Crystal	Case	Functional	Remark	Result
RuAl (110) surface, bare before adsorption, with 8.0 × 10¹⁴ Br atoms/cm² adsorbed	surface unit cell of 1.00 nm²	r2SCAN+rVV10	r2SCAN+rVV10's magnetism here may be an artefact	mean Bader charge (added Br bonded to 1 Al and 2 Ru) -0.55 e; mean Br-Ru bond length (added Br bonded to 1 Al and 2 Ru) 2.637 Å; mean Br-Al bond length (added Br bonded to 1 Al and 2 Ru) 2.481 Å
C15 HfMo2	-	r2SCAN+SOC	not checked against measurements	total Fermi surface area, summed over both spins 25.1 Å⁻²; ⟨vF⟩ 6.48 ×10⁵ m/s; Fermi-level DOS per atom 0.472 states/(eV atom)